Simulation summary

| compound | case | theory | remark | ΔEf w.r.t. 0.5 BaTiO3 + 0.5 BaZrO3 (both perovskite) [meV per formula unit] |
|---|---|---|---|---|
| perovskite BaTiO3 with 4 Zr for Ti in 8 formula units | one quasi-random cell, stress-free | PBEsol | not checked against measurements | 39.4 |